DFT results

LuNiSi3 [Cmmm] by DFT (r2SCAN) → theoretical band gap 0.00 eV
NaCl-type AgF by hybrid DFT (HSE06) → theoretical band gap 1.36 eV; vs experiment: band gap = 2.8 eV
CdGa2HfN4 [P3m1, trigonal] by hybrid DFT (HSE06) → theoretical band gap 2.24 eV
Cs3AlO3 [C2/m, monoclinic] by DFT (r2SCAN) → theoretical band gap 3.24 eV
calcite-type GaBO3 [R-3c, rhombohedral] by hybrid DFT (HSE06) → theoretical band gap 6.26 eV
TmAgPo2 [P-421m, tetragonal] by hybrid DFT (HSE06) (remark: 4f levels left out) → theoretical band gap 0.96 eV
GeAsSe [Pnna, orthorhombic] by hybrid DFT (HSE06) → theoretical band gap 2.30 eV
Cs2CuRhF6 [P-3m1, trigonal] by DFT (r2SCAN) → theoretical band gap 0.64 eV
CuAu-ordered CuAlSe2 by DD-r2SCANH with spin-orbit coupling → theoretical band gap 2.31 eV; vs experiment: CuAlSe2 (I-42d): band gap = 2.7 eV
paralaurionite (Pb(OH)Cl) by hybrid DFT (HSE06) → theoretical band gap 3.79 eV
Tl2Cd2O3 [C2/m, monoclinic] by hybrid DFT (HSE06) → theoretical band gap 1.50 eV
Li3Bi5I12 [R3, rhombohedral] by hybrid DFT (HSE06) → theoretical band gap 2.51 eV
Cd3BeTe4 [I-42m, tetragonal] by DFT (r2SCAN) → theoretical band gap 1.65 eV
K4CdBeO4 [I222, orthorhombic] by DD-r2SCANH with spin-orbit coupling → theoretical band gap 4.94 eV
Tl8Sm7InSe16 [R-3m, rhombohedral] by hybrid DFT (HSE06) (remark: 4f levels left out) → theoretical band gap 0.48 eV
Zn3Te2Se [P3m1, trigonal] by hybrid DFT (HSE06) → theoretical band gap 1.61 eV